compound	space group	system	functional	remark	result
the reaction CHCHCH* → C2H2* + CH* on Pt(111)	-	-	harmonic transition-state theory on optB88-vdW//rev-vdW-DF2	the same calculation in rev-vdW-DF2 missed its lab check on barriers	base-10 logarithm of the forward reaction rate constant in s⁻¹ at 200 °C 1.9; base-10 logarithm of the forward reaction rate constant in s⁻¹ at 300 °C 3.9; base-10 logarithm of the forward reaction rate constant in s⁻¹ at 400 °C 5.4; log10 kb (s⁻¹ per site, unit coverages) at 300 °C -0.2
H-terminated Si(100)-(2×1) with one H per dimer atom	-	reaction Si-H* + Ti(OMe)4 → Si-Ti(OMe)3* + MeOH (ligand exchange on a hydrogen-ended surface), 1.18 nm² cell	rev-vdW-DF2//r2SCAN+rVV10	not checked against measurements	initial-state adsorption energy ΔE_ads (negative if energetically favourable) -0.51 eV; E_rxn (non-interacting reactants to non-interacting products) 0.59 eV; relative energy of the adsorbed product state before desorption (separated reactants = 0) 0.01 eV; desorption energy of the gaseous byproduct 0.58 eV
CoAl (cobalt monoaluminide)	Pm-3m	C atoms randomly occupying interstitial sites, 11.8 per 100 lattice sites, begun with parallel moments	DFT (PBEsol)	a cell changed shape, which a film might not allow; not fully relaxed	DOS at EF 0.53 states/(eV atom)
amorphous In-Ga-Zn oxide (In:Ga:Zn = 1:3:6)	-	O atom (bonded to 3 In and 1 Zn; 3.78 Å from the defect) at an O vacancy holding one H (charge -1; as H on metal; the missing O was bonded to 1 Ga and 3 Zn; nearest metals Zn at 1.5 Å, Ga at 1.7 Å, Zn at 2.0 Å, Zn at 2.3 Å and Ga at 3.5 Å)	LAK on r2SCAN geometries	such values missed their lab check; a learned potential made the glass; metals trap two of the electrons, and in HSE06 such forms are almost never as stable as charge +1	C_Q(¹⁷O) 3.87 MHz